{"formula": "TiInBr6", "sg": "R-3", "xc": "rSCAN", "calculated band gap [eV]": 0.00}